[r2SCAN] H at an interstitial site of a-InGaSnZnO (In:Ga:Sn:Zn = 2:1:1:2), 145-atom model no. 1 (remark: a learned potential made the glass; not checked against measurements; the RPA puts such levels lower in energy; the trap may ionise in a larger cell): transition level below conduction band (+1/-1, between each charge's most stable site) = -1.04 eV
[HSE06 (relaxed in HSE06)] interstitial hydrogen in amorphous aluminum tin zinc oxide (Al:Sn:Zn = 1:2:4), mean value over the sites (remark: a learned potential made the glass; not checked against measurements; the RPA puts such levels lower in energy; some of its traps are shallow in r2SCAN, and may ionise in a larger cell): transition level below conduction band (+1/-1) = -0.20 eV
[r2SCAN with HSE06 band edges] beta-silicon nitride, Re dopant on a Si site (Re_{Si}) (remark: spin-orbit coupling matters here, and is left out; less sure for a partly filled d or f shell; an unsure finite-size correction; the host's gap may be too narrow): transition level below conduction band (-1/-3) = 1.46 eV, transition level below conduction band (-3/-4) = 0.53 eV
[r2SCAN] interstitial O₂ in amorphous In-Ga-O (In:Ga = 2:1), at a site beside a void where it rests at charge 0 as a triplet O2 molecule, with O bonded to In at 2.33 Å, In at 2.52 Å, and O bonded to In at 2.64 Å, In at 2.65 Å (remark: a learned potential made the glass; not checked against measurements, and a related check on crystals missed; one site in one model): transition level below conduction band (-1/-2) = 0.57 eV
[HSE06] oxygen interstitial (O_i) in low-density amorphous InGaZnO₄, density 5.53 g/cc, at a site where it rests at charge 0 as a peroxide ion, with O bonded to Zn at 1.89 Å, In at 2.10 Å, and O bonded to Ga at 1.88 Å, Zn at 2.13 Å (remark: a learned potential made the glass; not checked against measurements, and a related check on crystals missed; a single hole may be bound too weakly; one site in one model): transition level below conduction band (0/-1) = 0.89 eV, transition level above valence band (0/-1) = 1.51 eV
[HISS] O-site F in amorphous Ga-Zn mixed oxide ([Ga]:[Zn] = 2:1), 3-fold O site, pre-defect distances 1.83/1.84 Å to Ga and 2.02 Å to Zn (remark: a learned potential made the glass; not checked against measurements; one site in one model): transition level below conduction band (+1/-1) = -0.40 eV
[rev-vdW-DF2] an adatom of Zr on free-standing monolayer h-BN (remark: the conduction band edge is a weakly bound state; such values missed their lab check): transition level below conduction band (+2/+1) = 5.98 eV, transition level below conduction band (+1/0) = 2.67 eV
[HISS] hydrogen interstitial (H_i) in amorphous In-W oxide with In:W = 5:1, 165-atom model no. 6 (remark: a learned potential made the glass; not checked against measurements): transition level below conduction band (+1/-1, between each charge's most stable site, counting only the hydride at -1) = -0.47 eV, transition level below conduction band (+1/-1, between each charge's most stable site) = -0.27 eV
[HSE06 (relaxed in HSE06)] hydrogen interstitial (H_i) in amorphous In-Sn oxide with In:Sn = 5:1, 155-atom model no. 2 (remark: a learned potential made the glass; not checked against measurements; the RPA puts such levels lower in energy; corrected for the glass's own relaxation): transition level below conduction band (+1/-1, between each charge's most stable site, counting only the hydride at -1) = -1.34 eV, transition level below conduction band (+1/-1, between each charge's most stable site) = -1.00 eV
[DD-RSH-CAM] B-Nb2O5 in C2/c, C on O's site, on the 8f site with 2 Nb neighbours at a mean 1.94 Å: transition level below conduction band (+1/-2) = 0.91 eV
[HSE06 (relaxed in HSE06)] interstitial H in amorphous In-Si oxide (In:Si = 14:1), mean over samples (remark: a learned potential made the glass; not checked against measurements; the RPA puts such levels lower in energy; some of its traps are shallow in r2SCAN, and may ionise in a larger cell): transition level below conduction band (+1/-1, between each charge's most stable site) = -0.96 eV
[HSE06 (relaxed in HSE06)] interstitial O in amorphous In-Ga-Zn oxide (In:Ga:Zn = 4:1:1), at a site where it rests at charge 0 as a peroxide ion, with O bonded to In at 2.32 Å, In at 2.35 Å, Zn at 2.49 Å, and O bonded to In at 2.24 Å, In at 2.27 Å, In at 2.62 Å (remark: a learned potential made the glass; not checked against measurements, and a related check on crystals missed; one site in one model; includes a lasting rearrangement of the glass): transition level below conduction band (-1/-2) = 1.21 eV, transition level above valence band (-1/-2) = 1.13 eV
[HSE06] ferroelectric LiNbO3 in R3c, interstitial H (remark: a lower state may be missing; the carriers may be the host's own; a charge may not be stable; the host's gap is unsure; not checked against measurements): transition level below conduction band (0/-1) = 0.34 eV
[r2SCAN] hydrogen interstitial (H_i) in amorphous Ga-Sn oxide with Ga:Sn = 1:1, mean value over the sites (remark: a learned potential made the glass; not checked against measurements; the RPA puts such levels lower in energy): transition level below conduction band (+1/-1, counting only the hydride at -1) = -1.20 eV
[HSE06 (relaxed in HSE06)] an O vacancy in amorphous In-Mg oxide (In:Mg = 5:1), mean over sites (remark: a learned potential made the glass; not checked against measurements; the RPA puts such levels lower in energy; leaves out sites that trap nothing, so probably too deep for the whole film; some of its traps are shallow in r2SCAN, and may ionise in a larger cell): transition level below conduction band (+2/0) = -0.53 eV, transition level below conduction band (+2/0, after any downhill hop at each charge) = -0.71 eV, transition level below conduction band (+2/0, with both charges kept at one site) = -0.26 eV
[DD-PBE0] O-site Cl in amorphous Ga-Zn mixed oxide ([Ga]:[Zn] = 1:1), 3-fold O site, pre-defect distances 1.86/1.87 Å to Ga and 1.93 Å to Zn (remark: a learned potential made the glass; not checked against measurements; one site in one model; the ion has left its site, so it's more like an interstitial near a neutral vacancy): transition level below conduction band (+1/-1) = 0.20 eV